LuH2Se2Cl (No. 11) by MACE-MPA-0 (machine-learned potential) -> volume 20.3 Å³/atom
ZrTa2C (No. 65) by PBEsol -> E_f -0.45 eV/atom
Mg4Mn4Si3Ge (No. 107) by r²SCAN (remark: not the ground state) -> density of states within about 0.4 eV of the Fermi energy 0.516 states/eV per atom, spin polarization around the Fermi energy -15.00 %, largest atomic spin magnetic moment 2.668 Bohr magnetons
AlPt2Ga (No. 139) by HISS -> density of states within about 0.2 eV of the Fermi energy 0.269 states/eV per atom, ⟨v_F⟩ 12.43 10⁵ m/s
B4CO4 (No. 82) by SCAN -> hole effective mass (harmonic mean over directions) 1.666 m_0
In2AlN3 (No. 156), external pressure of 15 GPa by B1WC -> theoretical E_g^dir 1.645 eV
Cs2MoOF5 (No. 107), under biaxial strain of -3.6% in the (001) plane by HSE06 -> magnetic moment 0.11 μB/atom
AlB3N4 (No. 8), uniaxial [100] strain of -0.8% by GFN1-xTB (tight binding) (remark: doubtful: it relaxed to a cell whose proportions differ from the given one's by over 8%) -> volume 9.4 Å³/atom
RuO4 (I-42m), at 1.5 GPa by HSE06+D3 -> volume 14.9 Å³/atom
MoPt2Au2 (No. 164), uniaxial [1-100] strain of +1% by r²SCAN -> mean transverse strain ε_trans -0.420 %
Hf3IrAl3Si2 (No. 189) by TPSS -> volume 16.4 Å³/atom
TaPt (P4/mmm) by PET-OMat-S (machine-learned potential) (remark: without LO-TO splitting) -> highest Γ-point phonon frequency 160 1/cm
AgBO2 (No. 12) by r²SCAN -> static dielectric constant 6.8
Ga2Al3P5 (No. 8), at the lattice parameters of Ga2Al3As5 by r²SCAN -> lowest zone-centre optic mode frequency (negative when imaginary) 99.35 1/cm, direction-averaged optical dielectric constant 8.527, mean long-wavelength refractive index 2.920
Sc2PbSnO6 (No. 146), under biaxial strain of +3% in the (0001) plane by HSE06 -> lowest zone-centre optic mode frequency (negative when imaginary) 71.48 1/cm
Co2PtNi2 (No. 12) by PBEsol+SOC -> magnetic moment 0.99 μB/atom